Relaxed structures from a DFT study of the etch step *Zr + *OH + HBr(g) → *Zr-Br + H2O(g) (HBr turning OH into H2O; once the site has reacted with 1 HBr) on bare monoclinic ZrO2(001)

They can include metastable forms, forms that only their symmetry keeps from distorting, and reference structures, such as a clean host or a free molecule. Many lattices were held, and may come from another functional. Learned potentials proposed many of the starting structures, and made any amorphous part.

A slab (2 Br, 2 H, 64 O and 32 Zr atoms), relaxed in r2SCAN+rVV10 with the first 24 atoms held:
100
Lattice="10.2553 0 0 0 10.4642 0 0 0 25" pbc="T T F"
O 4.068 3.734 6
O 9.196 3.734 6
O 4.068 8.966 6
O 9.196 8.966 6
O 1.314 1.067 6.239
O 6.441 1.067 6.239
O 1.314 6.299 6.239
O 6.441 6.299 6.239
Zr 2.827 5.001 6.896
Zr 7.954 5.001 6.896
Zr 2.827 10.233 6.896
Zr 7.954 10.233 6.896
Zr 0.121 2.426 7.085
Zr 5.249 2.426 7.085
Zr 0.121 7.658 7.085
Zr 5.249 7.658 7.085
O 1.55 3.726 7.686
O 6.678 3.726 7.686
O 1.55 8.959 7.686
O 6.678 8.959 7.686
O 3.697 1.302 7.989
O 8.825 1.302 7.989
O 3.697 6.534 7.989
O 8.825 6.534 7.989
O 3.957 3.991 8.603
O 9.083 3.991 8.604
O 3.952 9.226 8.597
O 9.075 9.225 8.613
O 0.933 1.572 8.97
O 6.058 1.569 8.981
O 0.936 6.81 8.956
O 6.067 6.805 8.954
Zr 2.496 2.834 9.499
Zr 7.623 2.834 9.494
Zr 2.49 8.078 9.498
Zr 7.629 8.055 9.509
Zr 4.805 0.221 9.828
Zr 9.935 0.233 9.825
Zr 4.823 5.466 9.796
Zr 9.94 5.474 9.803
O 1.227 4.174 10.338
O 6.363 4.183 10.336
O 6.319 9.348 10.401
O 1.197 9.387 10.378
O 8.365 1.31 10.742
O 3.292 6.555 10.708
O 8.417 6.55 10.713
O 3.247 1.305 10.752
O 3.613 3.86 11.221
O 8.733 3.88 11.222
O 3.61 9.127 11.179
O 8.74 9.131 11.232
O 0.51 1.079 11.648
O 0.577 6.329 11.627
O 5.71 6.311 11.638
O 5.608 1.021 11.678
Zr 2.1 4.995 12.135
Zr 7.198 4.964 12.155
Zr 7.196 10.217 12.166
Zr 2.108 10.268 12.168
Zr 4.393 7.638 12.446
Zr 4.329 2.366 12.534
Zr 9.472 2.384 12.488
Zr 9.634 7.7 12.499
O 5.92 3.614 12.992
O 0.711 3.772 13.045
O 0.815 9.041 13.125
O 5.785 9.114 13.223
O 3.048 6.399 13.291
O 8.123 6.483 13.331
O 8.001 1.22 13.362
O 2.788 1.307 13.43
O 3.257 9.049 13.766
O 3.159 3.929 13.89
O 8.29 3.906 13.931
O 8.329 9.102 13.889
O 0.115 1.544 14.339
O 5.357 6.789 14.321
O 0.285 6.862 14.324
O 5.258 1.455 14.393
Zr 1.588 2.848 14.788
Zr 6.697 2.838 14.906
Zr 7.067 7.71 14.856
Zr 4.674 10.079 14.887
Zr 9.378 5.374 14.957
Zr 1.669 8.29 15.043
Zr 9.061 0.239 15.096
Zr 4.01 5.471 15.055
O 0.471 4.16 15.74
O 5.591 4.264 15.687
O 0.205 9.439 15.835
O 2.763 6.736 15.899
O 6.174 9.22 15.873
O 7.858 1.546 15.984
O 8.107 6.481 15.996
O 3.084 9.649 16.154
Br 3.043 2.467 16.91
H 2.981 9.971 17.059
H 5.972 9.726 17.533
Br 5.476 10.351 18.752

A slab (2 Br, 2 H, 64 O and 32 Zr atoms), relaxed in r2SCAN+rVV10 with the first 24 atoms held:
100
Lattice="10.2553 0 0 0 10.4642 0 0 0 25" pbc="T T F"
O 4.068 3.734 6
O 9.196 3.734 6
O 4.068 8.966 6
O 9.196 8.966 6
O 1.314 1.067 6.239
O 6.441 1.067 6.239
O 1.314 6.299 6.239
O 6.441 6.299 6.239
Zr 2.827 5.001 6.896
Zr 7.954 5.001 6.896
Zr 2.827 10.233 6.896
Zr 7.954 10.233 6.896
Zr 0.121 2.426 7.085
Zr 5.249 2.426 7.085
Zr 0.121 7.658 7.085
Zr 5.249 7.658 7.085
O 1.55 3.726 7.686
O 6.678 3.726 7.686
O 1.55 8.959 7.686
O 6.678 8.959 7.686
O 3.697 1.302 7.989
O 8.825 1.302 7.989
O 3.697 6.534 7.989
O 8.825 6.534 7.989
O 3.949 3.988 8.613
O 9.084 3.996 8.6
O 3.953 9.229 8.606
O 9.089 9.228 8.602
O 0.923 1.589 8.981
O 6.047 1.595 8.985
O 0.924 6.82 8.975
O 6.051 6.826 8.979
Zr 2.487 2.844 9.515
Zr 7.631 2.835 9.494
Zr 2.492 8.075 9.501
Zr 7.63 8.071 9.495
Zr 4.801 0.239 9.817
Zr 9.936 0.234 9.821
Zr 4.818 5.457 9.806
Zr 9.921 5.476 9.817
O 6.375 4.184 10.327
O 1.224 9.416 10.345
O 6.387 9.452 10.304
O 1.217 4.188 10.354
O 3.254 1.322 10.744
O 8.393 1.329 10.742
O 3.259 6.537 10.721
O 8.372 6.556 10.733
O 8.758 3.899 11.217
O 3.613 9.11 11.22
O 8.767 9.132 11.22
O 3.6 3.876 11.252
O 5.62 1.014 11.696
O 0.523 1.061 11.679
O 5.617 6.223 11.663
O 0.498 6.295 11.657
Zr 2.091 5.039 12.145
Zr 7.211 10.216 12.134
Zr 7.204 4.985 12.153
Zr 2.088 10.227 12.171
Zr 4.357 2.369 12.525
Zr 9.541 2.439 12.487
Zr 4.37 7.6 12.475
Zr 9.549 7.676 12.512
O 5.987 8.817 12.908
O 5.938 3.631 12.99
O 0.819 3.735 13.07
O 0.84 8.929 13.079
O 2.776 6.589 13.316
O 2.944 1.168 13.407
O 8.028 1.282 13.366
O 8.011 6.527 13.368
O 8.319 3.962 13.886
O 3.288 9.094 13.931
O 8.337 9.191 13.914
O 3.195 3.968 13.982
O 5.237 6.755 14.34
O 0.152 1.638 14.373
O 5.227 1.603 14.431
O 0.143 6.825 14.377
Zr 6.803 2.797 14.84
Zr 6.774 8.006 14.797
Zr 1.806 7.896 14.885
Zr 9.085 0.322 15.022
Zr 1.512 3.061 14.982
Zr 4.093 0.081 15.105
Zr 9.054 5.545 15.074
Zr 4.167 5.277 15.22
O 5.764 9.516 15.585
O 5.892 4.274 15.735
O 0.18 4.235 15.785
O 0.316 9.413 15.821
O 2.539 1.374 15.913
O 2.781 6.56 15.891
O 7.929 1.515 16.001
O 7.875 6.818 16.009
H 0.772 9.668 16.641
H 2.598 1.455 16.876
Br 3.045 3.923 17.329
Br 3.088 9.24 17.29

A slab (2 Br, 2 H, 64 O and 32 Zr atoms), relaxed in r2SCAN+rVV10 with the first 24 atoms held:
100
Lattice="10.2553 0 0 0 10.4642 0 0 0 25" pbc="T T F"
O 4.068 3.734 6
O 9.196 3.734 6
O 4.068 8.966 6
O 9.196 8.966 6
O 1.314 1.067 6.239
O 6.441 1.067 6.239
O 1.314 6.299 6.239
O 6.441 6.299 6.239
Zr 2.827 5.001 6.896
Zr 7.954 5.001 6.896
Zr 2.827 10.233 6.896
Zr 7.954 10.233 6.896
Zr 0.121 2.426 7.085
Zr 5.249 2.426 7.085
Zr 0.121 7.658 7.085
Zr 5.249 7.658 7.085
O 1.55 3.726 7.686
O 6.678 3.726 7.686
O 1.55 8.959 7.686
O 6.678 8.959 7.686
O 3.697 1.302 7.989
O 8.825 1.302 7.989
O 3.697 6.534 7.989
O 8.825 6.534 7.989
O 3.957 3.991 8.602
O 9.084 3.992 8.603
O 3.952 9.227 8.597
O 9.075 9.225 8.613
O 0.933 1.572 8.969
O 6.058 1.569 8.982
O 0.935 6.811 8.957
O 6.067 6.805 8.955
Zr 2.496 2.835 9.499
Zr 7.623 2.834 9.494
Zr 2.489 8.079 9.499
Zr 7.63 8.054 9.508
Zr 4.805 0.22 9.83
Zr 9.935 0.233 9.825
Zr 4.823 5.465 9.797
Zr 9.94 5.474 9.804
O 1.228 4.175 10.336
O 6.365 4.184 10.334
O 6.32 9.347 10.401
O 1.197 9.388 10.378
O 8.365 1.311 10.742
O 3.291 6.553 10.709
O 8.416 6.55 10.714
O 3.247 1.305 10.753
O 3.616 3.86 11.217
O 8.734 3.881 11.22
O 3.61 9.126 11.179
O 8.742 9.132 11.231
O 0.51 1.08 11.647
O 0.576 6.329 11.628
O 5.708 6.309 11.639
O 5.607 1.018 11.68
Zr 2.104 4.999 12.132
Zr 7.199 4.965 12.155
Zr 7.198 10.216 12.165
Zr 2.107 10.271 12.167
Zr 4.391 7.636 12.447
Zr 4.329 2.368 12.534
Zr 9.474 2.387 12.487
Zr 9.634 7.7 12.5
O 5.925 3.61 12.988
O 0.715 3.774 13.042
O 0.813 9.044 13.124
O 5.786 9.112 13.222
O 3.044 6.402 13.294
O 8.12 6.485 13.333
O 8.002 1.222 13.36
O 2.787 1.311 13.43
O 3.255 9.053 13.764
O 3.162 3.934 13.88
O 8.294 3.907 13.925
O 8.326 9.104 13.888
O 0.119 1.545 14.338
O 5.352 6.791 14.324
O 0.284 6.866 14.326
O 5.257 1.458 14.397
Zr 1.589 2.855 14.784
Zr 6.702 2.837 14.902
Zr 7.062 7.713 14.859
Zr 4.679 10.076 14.88
Zr 9.374 5.38 14.957
Zr 1.67 8.293 15.044
Zr 9.066 0.239 15.091
Zr 4.009 5.466 15.06
O 0.458 4.158 15.735
O 5.607 4.271 15.679
O 0.204 9.437 15.835
O 2.764 6.74 15.9
O 6.166 9.218 15.881
O 7.863 1.543 15.983
O 8.108 6.489 15.999
O 3.082 9.671 16.148
Br 3.058 2.571 16.911
H 3.041 9.93 17.078
H 5.889 9.724 17.563
Br 5.309 10.347 18.745

A slab (2 Br, 2 H, 64 O and 32 Zr atoms), relaxed in r2SCAN+rVV10 with the first 24 atoms held:
100
Lattice="10.2553 0 0 0 10.4642 0 0 0 25" pbc="T T F"
O 4.068 3.734 6
O 9.196 3.734 6
O 4.068 8.966 6
O 9.196 8.966 6
O 1.314 1.067 6.239
O 6.441 1.067 6.239
O 1.314 6.299 6.239
O 6.441 6.299 6.239
Zr 2.827 5.001 6.896
Zr 7.954 5.001 6.896
Zr 2.827 10.233 6.896
Zr 7.954 10.233 6.896
Zr 0.121 2.426 7.085
Zr 5.249 2.426 7.085
Zr 0.121 7.658 7.085
Zr 5.249 7.658 7.085
O 1.55 3.726 7.686
O 6.678 3.726 7.686
O 1.55 8.959 7.686
O 6.678 8.959 7.686
O 3.697 1.302 7.989
O 8.825 1.302 7.989
O 3.697 6.534 7.989
O 8.825 6.534 7.989
O 3.955 3.991 8.608
O 9.084 3.992 8.604
O 3.952 9.226 8.595
O 9.074 9.226 8.614
O 0.932 1.574 8.969
O 6.059 1.569 8.979
O 0.935 6.811 8.956
O 6.068 6.806 8.953
Zr 2.493 2.836 9.503
Zr 7.622 2.837 9.494
Zr 2.488 8.08 9.498
Zr 7.628 8.057 9.509
Zr 4.803 0.223 9.825
Zr 9.932 0.237 9.825
Zr 4.824 5.468 9.797
Zr 9.943 5.473 9.806
O 1.23 4.178 10.341
O 6.367 4.189 10.331
O 6.314 9.347 10.4
O 1.196 9.393 10.373
O 8.367 1.319 10.743
O 3.29 6.556 10.71
O 8.423 6.559 10.72
O 3.248 1.307 10.753
O 3.612 3.862 11.234
O 8.738 3.889 11.222
O 3.606 9.129 11.175
O 8.733 9.138 11.233
O 0.513 1.085 11.643
O 0.579 6.328 11.628
O 5.711 6.313 11.632
O 5.608 1.022 11.67
Zr 2.107 5.006 12.144
Zr 7.199 4.969 12.155
Zr 7.184 10.213 12.17
Zr 2.104 10.27 12.163
Zr 4.395 7.641 12.441
Zr 4.332 2.364 12.536
Zr 9.473 2.387 12.483
Zr 9.616 7.693 12.494
O 5.937 3.6 12.975
O 0.725 3.77 13.047
O 0.802 9.045 13.109
O 5.778 9.11 13.216
O 3.061 6.398 13.299
O 8.11 6.481 13.341
O 8.001 1.22 13.362
O 2.78 1.314 13.428
O 3.253 9.046 13.763
O 3.178 3.936 13.936
O 8.307 3.901 13.927
O 8.325 9.093 13.9
O 0.115 1.551 14.33
O 5.365 6.781 14.309
O 0.273 6.864 14.306
O 5.266 1.435 14.377
Zr 1.596 2.846 14.78
Zr 6.716 2.81 14.879
Zr 7.059 7.716 14.892
Zr 4.674 10.072 14.905
Zr 9.39 5.369 14.955
Zr 1.659 8.289 15.018
Zr 9.066 0.236 15.087
Zr 4.033 5.496 15.091
O 0.498 4.159 15.749
O 5.579 4.19 15.667
O 0.228 9.466 15.837
O 2.681 6.728 15.873
O 6.173 9.246 15.852
O 7.878 1.543 15.99
O 8.136 6.472 16.007
O 3.111 9.554 16.225
Br 3.01 2.245 16.931
H 2.761 10.191 16.863
H 4.142 7.553 17.627
Br 5.168 6.562 17.765

A slab (2 Br, 63 O and 32 Zr atoms), relaxed in r2SCAN+rVV10 with the first 24 atoms held:
97
Lattice="10.2553 0 0 0 10.4642 0 0 0 25" pbc="T T F"
O 4.068 3.734 6
O 9.196 3.734 6
O 4.068 8.966 6
O 9.196 8.966 6
O 1.314 1.067 6.239
O 6.441 1.067 6.239
O 1.314 6.299 6.239
O 6.441 6.299 6.239
Zr 2.827 5.001 6.896
Zr 7.954 5.001 6.896
Zr 2.827 10.233 6.896
Zr 7.954 10.233 6.896
Zr 0.121 2.426 7.085
Zr 5.249 2.426 7.085
Zr 0.121 7.658 7.085
Zr 5.249 7.658 7.085
O 1.55 3.726 7.686
O 6.678 3.726 7.686
O 1.55 8.959 7.686
O 6.678 8.959 7.686
O 3.697 1.302 7.989
O 8.825 1.302 7.989
O 3.697 6.534 7.989
O 8.825 6.534 7.989
O 3.959 4 8.6
O 9.087 3.989 8.596
O 3.95 9.226 8.611
O 9.084 9.226 8.59
O 0.928 1.581 8.973
O 6.051 1.575 8.99
O 0.93 6.817 8.966
O 6.056 6.813 8.97
Zr 2.499 2.837 9.493
Zr 7.627 2.834 9.49
Zr 7.64 8.049 9.488
Zr 2.486 8.082 9.511
Zr 4.805 0.222 9.839
Zr 9.937 0.229 9.816
Zr 4.81 5.472 9.811
Zr 9.946 5.461 9.807
O 1.235 4.17 10.339
O 6.376 4.209 10.31
O 1.22 9.418 10.36
O 6.33 9.35 10.379
O 8.35 1.294 10.746
O 8.407 6.54 10.715
O 3.269 6.551 10.73
O 3.24 1.309 10.756
O 3.625 3.867 11.201
O 8.743 3.858 11.202
O 3.604 9.126 11.225
O 8.765 9.117 11.168
O 0.557 6.292 11.632
O 5.589 0.996 11.693
O 0.483 1.057 11.661
O 5.669 6.295 11.701
Zr 2.118 5.008 12.133
Zr 7.202 4.954 12.132
Zr 7.227 10.203 12.122
Zr 2.103 10.289 12.186
Zr 4.315 2.372 12.518
Zr 9.457 2.371 12.506
Zr 4.373 7.654 12.507
Zr 9.61 7.69 12.469
O 5.937 3.575 12.931
O 0.725 3.746 13.045
O 0.865 8.966 13.058
O 5.805 9.112 13.186
O 2.999 6.438 13.337
O 8.094 6.475 13.328
O 7.957 1.215 13.372
O 2.728 1.376 13.416
O 3.158 3.968 13.846
O 8.366 9.085 13.773
O 8.296 3.905 13.869
O 3.271 9.123 13.895
O 0.26 6.846 14.305
O 0.077 1.526 14.37
O 5.207 1.491 14.422
O 5.271 6.931 14.457
Zr 1.573 2.858 14.759
Zr 7.092 7.708 14.832
Zr 6.702 2.876 14.867
Zr 9.345 5.367 14.95
Zr 4.848 10.084 14.896
Zr 1.61 8.259 15.008
Zr 8.955 0.231 15.104
Zr 3.947 5.474 15.119
O 5.692 4.382 15.582
O 0.365 4.098 15.714
O 0.133 9.421 15.764
O 6.496 9.409 15.755
O 2.705 6.796 15.922
O 7.855 1.646 15.987
O 8.111 6.492 15.999
Br 3.111 3.336 16.918
Br 3.133 10.024 16.885
